At the DFT (r2SCAN) level, a (0001) slab of MoAlSi [P3_212] (8.8 Å slab) shows an E_vac − E_F of 4.06 eV.

At the DFT (PBEsol) level, a (100) slab of Si3CGe2 [I-4m2] (H-capped slab of thickness 3.7 Å) shows an IP of 4.39 eV.

According to DFT (PBEsol), a (001) slab of FeAs4 [C2/c] (14.8 Å slab) (remark: doubtful) has a surface energy σ of 0.72 J m⁻².

At the DFT (PBEsol) level, SnGeSSe [R3m] shows a unit-cell edge length a of 3.977 Å and a c-axis lattice parameter of 19.86 Å.

At the DFT (PBEsol) level, a neutral C vacancy (next to 1 Nb and 5 Ta) in Ta2NbC3 [I4/mmm] (30-atom cell) shows a mean radial shift ⟨Δr⟩ of the defect's first neighbours (negative if inward) of 0.072 Å and a maximum atomic displacement in the host lattice of 0.086 Å.

At the vdW-DF-C09 level, a (110) thin film of NiAl (t ≈ 14 Å, outermost Al atoms replaced with Pt) shows an E_vac − E_F of 5.08 eV.

At the DFT-LDA level, A15 Mo3Ge [Pm-3n] shows a mean density of states in a window of roughly ±0.4 eV centred on E_F of 0.512 states/eV per atom.

According to DFT (r2SCAN), a neutral Bi vacancy (V_Bi) in demicheleite-(I) (BiSI) (24-atom cell, chemical potentials of the pure elements) has a formation enthalpy of 3.15 eV.